When the (010) surface of PtPdSi2 [P21/m] (3.6 Å film) is calculated with DFT (PBE), the mean nearest-neighbor separation is 2.429 Å, the slab thickness between the outermost nuclei is 2.571 Å and the shortest nearest-neighbor distance is 2.419 Å. When the (100) surface of tetragonal hafnium oxide (9.0 Å film) is calculated with DFT (PBE), the mean nearest-neighbor separation is 2.071 Å, the slab thickness between the outermost nuclei is 7.367 Å and the shortest nearest-neighbor distance is 2.019 Å.